When a Ga atom (with a share of the trapped electrons; neighbours O at 1.86, 1.89 and 1.97 Å; nearest metal Zn at 2.49 Å; 1.37 Å from the defect) at an O vacancy (charge 0; the missing O was bonded to 1 In, 1 Ga and 1 Zn; nearest metals Ga at 1.4 Å, Zn at 1.8 Å, In at 2.2 Å, Zn at 3.0 Å and In at 3.5 Å) in amorphous InGaZnO4 of low density (5.24 g/cm³) is calculated with r²SCAN (remark: a learned potential made the glass), the change in s-orbital occupation in the atomic sphere relative to the same atom in the defect-free structure is 0.10.